Simulation summary

compound, space group, method, result
CrCm2SbO7, No. 74, r2SCAN+U, average partial charge on chromium by Bader partitioning 1.91 e; mean net atomic charge of curium from Bader analysis 2.14 e; average partial charge on antimony by Bader partitioning 3.06 e; average partial charge on oxygen by Bader partitioning -1.32 e
Ba5Mg4Au4, No. 87, r²SCAN, average partial charge on barium by Bader partitioning 1.00 e; average partial charge on magnesium by Bader partitioning 1.09 e; average partial charge on gold by Bader partitioning -2.34 e
Sr2ZnSbAs, No. 36, r2SCAN+rVV10, average partial charge on strontium by Bader partitioning 1.42 e; average partial charge on zinc by Bader partitioning 0.16 e; average partial charge on antimony by Bader partitioning -1.34 e; average partial charge on arsenic by Bader partitioning -1.66 e
Rb2Cu3NpF12, No. 5, r2SCAN+U+rVV10, average partial charge on rubidium by Bader partitioning 0.93 e; average partial charge on copper by Bader partitioning 1.45 e; average partial charge on neptunium by Bader partitioning 2.77 e; average partial charge on fluorine by Bader partitioning -0.75 e
CeCo9Ga4, No. 140, r²SCAN, average partial charge on cerium by Bader partitioning 1.59 e; average partial charge on cobalt by Bader partitioning -0.19 e; average partial charge on gallium by Bader partitioning 0.02 e
K4Ba2SnP4, No. 9, r2SCAN+rVV10, average partial charge on potassium by Bader partitioning 0.74 e; average partial charge on barium by Bader partitioning 1.32 e; average partial charge on tin by Bader partitioning 0.79 e; average partial charge on phosphorus by Bader partitioning -1.60 e
Y2Mo3Ge4, No. 14, r²SCAN, average partial charge on yttrium by Bader partitioning 1.58 e; average partial charge on molybdenum by Bader partitioning 0.25 e; average partial charge on germanium by Bader partitioning -0.97 e
BiGeF5, P1, r²SCAN, average partial charge on bismuth by Bader partitioning 2.30 e; average partial charge on germanium by Bader partitioning 1.53 e; average partial charge on fluorine by Bader partitioning -0.77 e
Ba3FeTa2O9, C2/m, r2SCAN+U, average partial charge on barium by Bader partitioning 1.59 e; average partial charge on iron by Bader partitioning 1.51 e; average partial charge on tantalum by Bader partitioning 2.95 e; average partial charge on oxygen by Bader partitioning -1.35 e
Ta4Nb3Ni6, R-3m, r²SCAN, average partial charge on tantalum by Bader partitioning 0.70 e; average partial charge on niobium by Bader partitioning 0.58 e; average partial charge on nickel by Bader partitioning -0.76 e
Fr2NaTlI6, No. 225, r2SCAN+rVV10, average partial charge on francium by Bader partitioning 0.86 e; average partial charge on sodium by Bader partitioning 0.85 e; average partial charge on thallium by Bader partitioning 0.89 e; average partial charge on iodine by Bader partitioning -0.58 e
RbAg2Br3, Cmcm, r2SCAN+rVV10, average partial charge on rubidium by Bader partitioning 0.87 e; average partial charge on silver by Bader partitioning 0.42 e; average partial charge on bromine by Bader partitioning -0.57 e